Calculated properties

anatase TiO₂ (I41/amd) containing 1.8×10²¹ cm⁻³ substitutional Cl on O sites (3.12% site fraction), periodic array of neutral dopants, at the undoped r2SCAN lattice, site symmetry m, no spin-orbit coupling by LAK on r²SCAN geometries (remark: not checked against measurements) → rms electron–impurity matrix element times supercell volume at momentum transfer 0.66 Å⁻¹, 0.12 eV from the band edge 28 eV Å³